DFT results

| Formula | Symmetry | Method | Remark | Result |
|---|---|---|---|---|
| MgCrF5 | #15 | r²SCAN+U | - | site moments (Cr) 2.38 μB |
| ScTaAg | P4/nmm | r2SCAN | - | plasma frequency 3.58 eV; rms Fermi velocity 4.24 ×10⁵ m/s; resistivity times mean free path 18.5 ×10⁻¹⁶ Ω m²; lowest plasma frequency 3.49 eV; highest plasma frequency 3.62 eV; resistivity times mean free path along best axis 17.0 ×10⁻¹⁶ Ω m² |
| Rb2CoPdCl6 | R-3m | r²SCAN+U | - | electron effective mass 0.56 electron masses |
| LaYMn2Si4 | Pm | r2SCAN | - | states at the Fermi level 0.43 per eV per atom |
| MnRhO4 | #65 | r²SCAN+U | - | magnetisation 0.41 T; spin polarisation at Fermi level 64 % |
| Ti2N2F | #139 | r2SCAN | metallic, and in good metals electrons carry most of the heat | electronic thermal conductivity by Wiedemann Franz at 300 K 19 W/(m K); bulk over shear modulus 1.83; longitudinal sound speed 9.25 km/s; transverse sound speed 5.20 km/s; mean sound speed 5.79 km/s; Debye temperature 787 K; minimum lattice thermal conductivity 2.3 W/(m K) |
| CuAu4Al | #65 | HSE06 | - | calculated band gap 0.00 eV |
| CaHgSn | #194 | r2SCAN | - | formation energy -0.53 eV per atom |